Calculated properties

Crystal  Space group  System  Functional  Remark  Result
(111) FeCo$_3$ surface  No. 221  6.0 Å film  DFT (r2SCAN)  -  electronic DOS in a window of about ±0.2 eV centered on the Fermi energy 0.961 states/eV per atom; spin polarization P close to the Fermi level -76.34 %; largest single-site spin moment (m$_{max}$) 3.015 Bohr magnetons
BaAl$_2$  No. 227  neutral vacancy on the barium sublattice (V$_{Ba}$), 24-atom cell, Al-rich  DFT (LDA)  doubtful: it includes the strain energy of another functional's geometry  energy of formation 1.59 eV